r²SCAN+rVV10//rev-vdW-DF2 run on dissociation of adsorbed CHCCCHCCHO into adsorbed CHCCCHCCO and H on Ir(100) (remark: the same calculation in rev-vdW-DF2 missed its lab check) finished: transition-state energy relative to the adsorbed reactant = 0.83 eV